Calculated properties

## short-circuited NiAl(110)/ZrO2(001)/NiAl(110) capacitor with a ferroelectric Pca2_1 film, ferroelectric thickness 8 cation layers, mismatch strain applied to CsCl-type NiAl, abrupt junctions, one domain, P referred to centrosymmetric cubic fluorite, layer 1 next to the electrode that P points away from
r2SCAN+rVV10 results
remark: not checked against measurements; the electrode is strained by up to 7.8%; an electrode reconstructed
layer-resolved density of states at EF for cation layer 1: 0.030 per eV per cation
layer-resolved density of states at EF for cation layer 2: 0.0014 per eV per cation
layer-resolved density of states at EF for cation layer 3: 0.00013 per eV per cation
layer-resolved density of states at EF for cation layer 4: 1.4e-05 per eV per cation
layer-resolved density of states at EF for cation layer 5: 6.7e-05 per eV per cation
layer-resolved density of states at EF for cation layer 6: 0.00089 per eV per cation

## short-circuited Cr(111)/Hf0.5Zr0.5O2(111)/Cr(111) capacitor with the film in the ferroelectric Pca2_1 phase, 6 cation planes thick, ordered alloy, bcc Cr strained to fit the film, abrupt single-domain model, polarization counted from cubic fluorite, planes counted from the interface that the polarization points away from
r2SCAN+rVV10 results
remark: not checked against measurements; the electrode is strained by up to 6.0%
layer-resolved density of states at EF for cation layer 1: 0.080 per eV per cation
layer-resolved density of states at EF for cation layer 2: 0.0045 per eV per cation
layer-resolved density of states at EF for cation layer 3: 0.00025 per eV per cation
layer-resolved density of states at EF for cation layer 4: 0.00036 per eV per cation
layer-resolved density of states at EF for cation layer 5: 0.0054 per eV per cation
layer-resolved density of states at EF for cation layer 6: 0.12 per eV per cation